Computed values

formula	space group	theory	result
AgBa$_2$In$_3$Pd$_4$	P$\bar{4}$m2	DFT (r2SCAN)	interband ε$_2$ at 3 eV 7.6; interband ε$_2$ at 5 eV 3.7
HfNZr$_4$	C2/c	DFT (r2SCAN)	interband ε$_2$ at 0.5 eV 57; interband ε$_2$ at 0.75 eV 49; interband ε$_2$ at 1 eV 38; interband ε$_2$ at 1.25 eV 29; interband ε$_2$ at 1.5 eV 27; interband ε$_2$ at 2 eV 24
Bi$_2$InPd$_7$	I4/mmm	DFT (r2SCAN)	interband ε$_2$ at 3 eV 10; interband ε$_2$ at 5 eV 5.6
CaNi$_2$Si	R$\bar{3}$m	DFT (r2SCAN)	interband ε$_2$ at 0.5 eV 4.8; interband ε$_2$ at 0.75 eV 2.8; interband ε$_2$ at 1 eV 3.4; interband ε$_2$ at 1.25 eV 7.3; interband ε$_2$ at 1.5 eV 13; interband ε$_2$ at 2 eV 9.1
BaPtSi	P213	DFT (r2SCAN)	interband ε$_2$ at 0.5 eV 18; interband ε$_2$ at 0.75 eV 16; interband ε$_2$ at 1 eV 18; interband ε$_2$ at 1.25 eV 20; interband ε$_2$ at 1.5 eV 19; interband ε$_2$ at 2 eV 14
BaCaIrLa2	#123	DFT (r2SCAN)	interband ε$_2$ at 3 eV 8.5; interband ε$_2$ at 5 eV 4.0
GeNiSiZr$_2$	C2/m	DFT (r2SCAN)	interband ε$_2$ at 0.5 eV 50; interband ε$_2$ at 0.75 eV 34; interband ε$_2$ at 1 eV 27; interband ε$_2$ at 1.25 eV 23; interband ε$_2$ at 1.5 eV 23; interband ε$_2$ at 2 eV 19
PtAu2	P-3m1	DFT (r2SCAN)	interband ε$_2$ at 3 eV 9.2; interband ε$_2$ at 5 eV 5.5
Cu$_3$GeSSe$_3$	Cm	DFT (r2SCAN)	interband ε$_2$ at 0.5 eV 21; interband ε$_2$ at 0.75 eV 7.4; interband ε$_2$ at 1 eV 3.4; interband ε$_2$ at 1.25 eV 1.8; interband ε$_2$ at 1.5 eV 1.9; interband ε$_2$ at 2 eV 5.3
Ba$_5$O$_6$Y	C2/m	DFT (r2SCAN)	interband ε$_2$ at 3 eV 0.07; interband ε$_2$ at 5 eV 1.5
BaCa2Ag9	R-3m	DFT (r2SCAN)	interband ε$_2$ at 0.5 eV 134; interband ε$_2$ at 0.75 eV 73; interband ε$_2$ at 1 eV 35; interband ε$_2$ at 1.25 eV 22; interband ε$_2$ at 1.5 eV 12; interband ε$_2$ at 2 eV 5.7
CeSi$_2$	I4$_1$/amd	DFT (r2SCAN)	interband ε$_2$ at 0.5 eV 69; interband ε$_2$ at 0.75 eV 50; interband ε$_2$ at 1 eV 43; interband ε$_2$ at 1.25 eV 26; interband ε$_2$ at 1.5 eV 19; interband ε$_2$ at 2 eV 19